r²SCAN predicts that Mg3TlN (Pm-3m) has a density ρ of 5.868 g/cc, a mean nearest-neighbour distance of 2.356 angstrom, a lattice parameter along the a axis of 4.352 angstrom and an avg. NN distance at the Tl site (12 neighbors) of 3.077 angstrom.